DFT results

Task: estimate the r²SCAN result for Co2Ag3Al2 [C2/m].
Answer: enthalpy of formation 0.05 eV atom⁻¹

Q: What does PBEsol give for Fe$_{3}$GaC$_{2}$ [P6$_{3}$/mmc] (remark: doubtful: two programs disagree under PBEsol)?
A: The enthalpy of formation is 0.03 eV atom⁻¹.